compound, system, functional, remark, result
baddeleyite-type hafnium(IV) oxide, "pair made of interstitial N and a Zr substitutional on Hf, charge -1, on the O site with 3 Hf at 2.04 to 2.14 Å, atom: Zr with 7 O at 2.05 to 2.34 Å and 1 N at 2.22 Å, part of the defect", HSE06 ΔSCF on r²SCAN geometries, "such values missed their lab check, which had only other elements", Zr 3d core-level binding energy shift relative to substitutional Zr on the Hf site in charge state 0 -0.61 eV
"SnS-type monolayer of SiGeS2 (Si and S above, Ge and S below)", homogeneous polarization reversal with the lattice held fixed, r2SCAN meta-GGA, "not checked against measurements; the gap closes away from the polar form, so it's sensitive to the k-mesh", activation barrier for polarization switching 977.41 meV per 4-atom cell
pristine (111) facet of Rh, "ordered monolayer of the thiol C6H6S (R-SH → RS* + ½ H2, R = phenyl), areal density 4.02 nm⁻², 2-molecule supercell", r²SCAN+rVV10 on rev-vdW-DF2 geometries, not checked against measurements, surface work function prior to functionalisation 5.25 eV
a Si vacancy near the interface of nitrided SiO2 on the polar faces of 4H-SiC, "6.4 Å into the 4H-SiC from interface 2, the C face, (000-1), of 4H-SiC against nitrided SiO2, at a site bonded to 4 C", HSE06 hybrid DFT, one site in one model; this method missed its lab check, "Fermi contact term of the C-13 hyperfine interaction on the highest-spin-density atom, charge state -2 62.6 MHz"